* hcp Ru (10$\bar{1}$2)[1$\bar{2}$10] symmetric tilt grain boundary containing Re, 0.69 nm² per solute atom: PBEsol (remark: the same calculation in r2SCAN missed its lab check) segregation energy from a substitutional site in bulk Ru (negative if bound) (most stable site) -0.05 eV